DFT results

rev-vdW-DF2 gives CH2 adsorbed on Mo(110) precovered with 1.1 PhMe per nm² (1.75 nm² cell) (remark: this method missed its lab check on clean surfaces; the clean surface's cell may differ in width) an adsorption energy penalty vs. the clean surface (positive = weaker binding) of -0.01 eV.